monoclinic Ca₆ZnAl (space group C2/m), neutral Al vacancy, 32-site supercell, all Δμ = 0 relative to the elemental phases; DFT (r2SCAN) (remark: doubtful); formation energy 0.98 eV
Ti3Pt2PdZn2Al (space group Amm2), neutral Pt vacancy, 27-atom cell, from the pure elements; PET-OMat-S (machine-learned potential); formation energy 3.32 eV
Y8GeP3S4 (space group R-3m), neutral P vacancy, 32-atom cell, from the pure elements; SevenNet-l3i5 (machine-learned potential); formation energy 3.94 eV
triclinic Nb₅Mo₅Si₆ (space group P1), neutral N in an interstitial position, 32-site supercell, all Δμ = 0 relative to the elemental phases; PET-OMAD-S (machine-learned potential); formation energy 0.16 eV
monoclinic In₆P₅As (space group C2), neutral As-on-P antisite (site 3 of 3), 36-site supercell, all Δμ = 0 relative to the elemental phases; MACE-MPA-0 (machine-learned potential); formation energy -0.05 eV
rhombohedral ordered W₀.₅Mo₀.₅Se₂ (space group R3m), neutral Mo-on-Se antisite (site 4 of 4), 24-site supercell, all Δμ = 0 relative to the elemental phases; r2SCAN+rVV10; formation energy 4.96 eV
trigonal Ba₂Bi₂Se₅ (space group P3̄m1), neutral Ba vacancy, 36-site supercell, all Δμ = 0 relative to the elemental phases; DFT (r2SCAN) (remark: doubtful: it includes the strain energy of another functional's geometry); formation energy 6.12 eV
tetragonal PtPd₃Au₂ (space group P4/mmm), neutral Pd-on-Au antisite, 24-site supercell, all Δμ = 0 relative to the elemental phases; r2SCAN+SOC; formation energy 0.12 eV
rhombohedral Ag₄Cu₃ (space group R3̄m), neutral Ag vacancy (next to 12 Ag), 28-atom host supercell, Cu-rich regime; DFT (PBEsol); formation energy 0.86 eV
cubic Cs₃CoH₆ (space group Fm3̄m), neutral Cs vacancy (6-fold site), 30-site supercell, all Δμ = 0 relative to the elemental phases; DFT (PBEsol); formation energy 1.21 eV
tetragonal ordered HgS₀.₂₅Se₀.₅Te₀.₂₅ (space group I4̄2m), neutral H in an interstitial position, 32-site supercell, all Δμ = 0 relative to the elemental phases; MACE-MPA-0 (machine-learned potential); formation energy 0.26 eV
Mg4SnSb (space group P4/mmm), neutral Sb vacancy, 48-atom cell, from the pure elements; hybrid DFT (HSE06) (remark: doubtful: it includes the strain energy of another functional's geometry); formation energy 1.07 eV
monoclinic ordered GeSb₂S₀.₅Te₃.₅ (space group Cm), neutral Sb-on-Ge antisite (6-fold site), 42-site supercell, all Δμ = 0 relative to the elemental phases; r2SCAN+rVV10; formation energy 0.17 eV
trigonal BaAl₂Ti₂O₈ (space group P3̄), neutral Ti-on-Al antisite, 26-site supercell, all Δμ = 0 relative to the elemental phases; r2SCAN+D3(BJ); formation energy 1.33 eV
tetragonal ordered YTa₀.₅Nb₀.₅Si (space group P4̄m2), neutral Y vacancy, 24-site supercell, all Δμ = 0 relative to the elemental phases; SevenNet-l3i5 (machine-learned potential); formation energy 3.39 eV
Fr3LuF6 (space group I4/m), neutral Fr vacancy (6-fold site), 30-atom cell, from the pure elements; DFT (r2SCAN) (remark: doubtful: it includes the strain energy of another functional's geometry); formation energy 6.24 eV
cubic Ta₃In (space group Pm3̄n), neutral Ta vacancy, 32-atom host supercell, Ta-rich regime; rev-vdW-DF2 (remark: doubtful: it includes the strain energy of another functional's geometry); formation energy 1.83 eV
monoclinic ordered PbS₀.₄Se₀.₄Te₀.₂ (space group Cm), neutral S-on-Se antisite (site 2 of 2), 30-site supercell, all Δμ = 0 relative to the elemental phases; r2SCAN+rVV10 (remark: doubtful: it includes the strain energy of another functional's geometry); formation energy -0.02 eV
cubic YCu₆O₈Cl (space group Fm3̄m), neutral Cu vacancy, 32-site supercell, all Δμ = 0 relative to the elemental phases; DFT (r2SCAN); formation energy 2.95 eV
rhombohedral Ca₂IrB (space group R3m), neutral Ca vacancy (site 2 of 2), 28-site supercell, all Δμ = 0 relative to the elemental phases; vdW-DF (remark: doubtful: it includes the strain energy of another functional's geometry); formation energy 1.69 eV
hexagonal Ti₅Ir₃ (space group P6₃/mcm), neutral H in an interstitial position, 32-site supercell, all Δμ = 0 relative to the elemental phases; DFT (r2SCAN); formation energy -0.78 eV
orthorhombic ordered PbS₀.₆₂₅Se₀.₃₇₅ (space group Pmm2), neutral Se self-interstitial, 32-site supercell, all Δμ = 0 relative to the elemental phases; DFT (r2SCAN); formation energy 1.61 eV
SrGe₂I₆, neutral Ge-on-I antisite (next to 1 Ge and 2 Sr) in a sheet, 27-site supercell, all Δμ = 0 relative to the elemental phases; DFT (LDA) (remark: doubtful: it includes the strain energy of another functional's geometry); formation energy 4.92 eV
rhombohedral Sc₄RhNi₂ (space group R3̄m), neutral Ni self-interstitial, 28-site supercell, all Δμ = 0 relative to the elemental phases; DFT (LDA) (remark: doubtful: it includes the strain energy of another functional's geometry); formation energy -1.31 eV